* alpha′-Ag3In [Pm-3m], neutral Ag-on-In antisite, 32-atom cell, Ag-rich: PBE (remark: doubtful) ΔE_f -0.2 eV
* ZnAl2O4 spinel [Fd-3m], neutral O vacancy, 28-atom cell, from the pure elements: LDA ΔE_f 6.5 eV